Crystal  Symmetry  Case  Functional  Remark  Result
polar orthorhombic (Pca21) ZrO2 with La on 3.12% of the cation sites, Ga on 3.12% of the cation sites and compensating vacancies on 1.56% of the O sites  -  stress-free, one quasi-random Zr30LaGaO63 cell, uniform polarization reversal through the tetragonal structure  LDA  the same calculation in r2SCAN+rVV10 missed its lab check; real films switch at far lower fields  intrinsic coercive field from the path's steepest slope (forward) 9.3 MV/cm; intrinsic coercive field from the path's steepest slope (backward) 8.6 MV/cm
β-Si3N4(0001) (NH2: 6.0/nm², NH: 6.0/nm²)  -  reaction N-SiH2(NEt2)* + NH2 → N-SiH(NEt2)* + NH3 (hydrogen abstraction by a radical; following N-H* + SiH2(NEt2)2 → N-SiH2(NEt2)* + HNEt2; the grafted Si is bonded to one NH of the surface), 1.50 nm² supercell  RPBE//r2SCAN+rVV10  not checked against measurements  reaction energy (from the separated reactants to the separated products) -0.98 eV; reaction energy (from the separated reactants to the adsorbed products, before desorption) -1.06 eV; desorption energy of the gaseous product 0.09 eV
amorphous InGaZnO4 of low density (5.24 g/cm³)  -  O atom (bonded to 2 In and 1 Ga at 1.81 to 2.31 Å), defect-free, quenched sample 3  HSE06 on r2SCAN geometries  such values missed their lab check; a learned potential made the glass  quadrupole coupling C_Q of ¹⁷O 5.74 MHz
gaseous Al(CF3)Cl2  -  name: dichloro(trifluoromethyl)aluminium  r2SCAN-D4//ωB97X-D3(BJ)  this method's mean absolute error is over its lab check's limit  vertical ionization energy 11.11 eV
amorphous In-Zn oxide (In:Zn = 1:2)  -  O atom (bonded to 1 In and 3 Zn at 1.91 to 2.12 Å), defect-free, quenched sample 2  LAK on r2SCAN geometries  such values missed their lab check; a learned potential made the glass  quadrupole coupling C_Q of ¹⁷O 2.11 MHz
Mo(110) with an adsorbed PhEt layer  -  1.12 nm² cell, PhEt: ethylbenzene  RPBE//rev-vdW-DF2  not checked against measurements; a forced packing, past saturation  mean adsorption energy per adsorbate (negative if bound) (3.6 per nm²) 1.25 eV
MoO2Cl2/MoSi2(10-11) (hexagonal phase, Si termination)  -  -  optB88-vdW//rev-vdW-DF2  the same calculation in rev-vdW-DF2 missed its lab check on binding energies  harmonic free energy of adsorption at 10 Pa (200 °C) -1.88 eV; harmonic free energy of adsorption at 10 Pa (300 °C) -1.60 eV; harmonic free energy of adsorption at 10 Pa (400 °C) -1.31 eV
reaction W(Cp)* + O* → W(cyclo[CCHCHCHCH])* + OH* on W(110)  -  -  RPBE//rev-vdW-DF2  this method puts whole depositions too far uphill  reaction energy (each species adsorbed separately) 1.61 eV
monoclinic HfO2  P21/c  Au on Hf's site, charge -2, spin 1/2, about C1 symmetry, nucleus: O with 2 Hf at 1.98 to 2.10 Å and 1 Au at 2.06 Å, 2.06 Å from the atom with the most spin  HSE  -  principal ¹⁷O hyperfine value (smallest in size) -44.9 MHz; principal ¹⁷O hyperfine value (middle in size) -45.1 MHz; principal ¹⁷O hyperfine value (largest in size) -91.4 MHz; core-polarization part of the isotropic ¹⁷O hyperfine coupling 12.2 MHz
the 180° domain wall on (31-40) in wurtzite InN  -  an IDB* with a kink every 3½ cells, whose step moves those kinks, at +4% biaxial strain across the polar axis  r2SCAN+rVV10  not checked against measurements; one structure has almost no gap; small changes of the gap are unreliable  computed band gap (of a single domain, on the supercell's k-mesh) 0.11 eV; computed band gap (with the walls, on the supercell's k-mesh) 0.04 eV; valence band edge relative to a single domain's 0.05 eV; conduction band edge relative to a single domain's -0.03 eV
COH* -> CO* + H* on RhSi(011) with the MnP structure, Si-terminated, in the b < a < c setting  -  -  r2SCAN+rVV10//rev-vdW-DF2  not checked against measurements  reaction energy (each species adsorbed separately) -1.40 eV
Si(100)-(2×1), with one F on each dimer atom  -  etch step (*Ge)2SiF2 → the surface without it + SiF2(g) (SiF2 leaving; once the site has reacted with 1 F2; Ge in place of two of the site's Si neighbours), 1.18 nm² cell  rev-vdW-DF2//r2SCAN+rVV10  r2SCAN+rVV10 missed its lab check on desorption  reaction energy (to the separated products) 2.21 eV; desorption energy of the gaseous product 0.45 eV
gas-phase ion-pair dissociation e⁻ + MgI(NH2) → Mg(NH2)⁺ + I⁻ + e⁻  -  -  PBE0-D3(BJ)//ωB97X-D3(BJ)  not checked against measurements  thermochemical threshold energy at 0 K 7.68 eV
a-SiO2 with an OH site density of 4.1 sites/nm²  -  reaction O-[C5H15N2Si]* + HfCl4 → O-HfCl3* + [C5H15N2Si]Cl at a full inhibitor layer of tris(dimethylamino)(methyl)silane (bound by SiMe(NMe2)3 + H* → SiC5H15N2* + C2H7N; 1.4 per nm²), less one molecule per cell,, 1.45 nm² supercell, gas pressure 10 Pa  transition-state theory on rev-vdW-DF2//r2SCAN+rVV10  not checked against measurements; one patch of a glass that a learned potential made; the slab has a lower form; with estimated vibrations  log10 of the rate constant of the reaction from the adsorbed state in s⁻¹ (250 °C) -4.1
gas-phase dissociative ionization e⁻ + TiF4(py) → TiF4 + pyridine⁺ + 2 e⁻  -  py: pyridine  r2SCAN-D4//ωB97X-D3(BJ)  not checked against measurements  thermochemical threshold energy at 0 K 9.68 eV
wurtzite aluminium nitride  P63mc  aluminum–nitrogen divacancy, charge -2, atom: Al with 4 N at 1.78 to 1.92 Å, 3.1 Å from the defect  PBEsol ΔSCF on r2SCAN geometries  such values missed their lab check, which had only other elements  core-level Al 2p binding-energy shift (relative to the perfect crystal) -1.34 eV
the gas-phase reaction Hf(CH3)2Cp2 + C6H5OH → Hf(OC6H5)(CH3)2Cp + CpH  -  second reactant: a molecular model of a phenolic hydroxyl; surface modeled: an oxidised carbon mask, or a resist  PBE0-D3(BJ)//ωB97X-D3(BJ)  not checked against measurements  reaction enthalpy at 298 K 7.6 kJ/mol
gaseous Ni(CO)3(py)⁺  -  doublet, cation of: tricarbonyl(pyridine)nickel  ωB97X-D3(BJ)  -  shortest Ni-C distance (center to ligand) 1.962 Å; longest Ni-C distance (center to ligand) 1.968 Å; Ni-N distance 2.021 Å; smallest C-Ni-C angle 100 degrees; largest C-Ni-C angle 116 degrees; smallest C-Ni-N angle 102 degrees
the gas-phase dissociative ionization e⁻ + NiBr(NH2) → NiBr + NH2⁺ + 2 e⁻  -  -  r2SCAN-D4//ωB97X-D3(BJ)  not checked against measurements  thermochemical threshold energy at 0 K 14.44 eV
gaseous InCl3(NCMe)⁺  -  doublet, cation of: (acetonitrile)trichloroindium  ωB97X-D3(BJ)  -  zero-point energy 1.375 eV
gas-phase reaction Si(CH3)2(N(CH3)2)2 + cyclo[OSiH2OSiH2OSiH2] → Si(CH3)2(N(CH3)2)(OSiH2OSiH2OSiH2N(CH3)2)  -  second reactant: a molecular model of a siloxane ring of three Si; surface modeled: silica  transition-state theory with Eckart tunneling on ωB97M-V//ωB97X-D3(BJ)  not checked against measurements  log10 of the rate constant in cm³ molecule⁻¹ s⁻¹ (100 °C, high-pressure limit) -26.1; log10 of the rate constant in cm³ molecule⁻¹ s⁻¹ (200 °C, high-pressure limit) -24.3; log10 of the rate constant in cm³ molecule⁻¹ s⁻¹ (300 °C, high-pressure limit) -23.1; log10 of the rate constant in cm³ molecule⁻¹ s⁻¹ (400 °C, high-pressure limit) -22.2
an isolated pair of neutral Pd and Pb atoms  -  lowest electronic state found, relative to the separate atoms  scalar-relativistic MP2  not checked against measurements; lacks spin-orbit coupling, which matters here  interaction energy (2 Å apart) -0.116 eV; interaction energy (2.2 Å apart) -2.194 eV; interaction energy (2.4 Å apart) -2.551 eV
germanium-doped tetragonal-phase ZrO2 (P42/nmc), doping level 6.25% of cation sites  -  coherent with the (111) plane of the polar phase at 0% biaxial strain, in its own most stable orientation, one SQS supercell (Zr30Ge2O64)  HSE06 on r2SCAN+rVV10 geometries  not checked against measurements  highest filled level relative to the polar Pca21 film's (aligned at the anions) -0.10 eV; lowest empty level relative to the polar Pca21 film's (aligned at the anions) 0.25 eV
H-on-O substitution in a metal-insulator-metal stack (monoclinic HfO2(010), Mo(110) electrodes, 5.6 added O/nm²)  -  1.8 Å from the outermost atomic plane of the electrode at interface 1, coordinated by 2 Hf and 1 Mo, 9.4×10¹³ cm⁻²  LAK  one site in one model; not checked against measurements  formation energy at the electrode's Fermi level (against H2 molecules and O2 molecules) 4.07 eV